{"formula": "KZn4(PO4)3", "sg": "Pccn, #56", "xc": "DFT (r2SCAN)", "m*_DOS (electrons) [m₀]": 0.50, "NC (300 K) [per cm³]": 8.8e+18, "splitting between the lowest and second-lowest conduction bands [eV]": 0.65, "hole mass [m₀]": 8.8, "mdh* [m₀]": 12, "effective DOS Nv (T = 300 K) [per cm³]": 1e+21}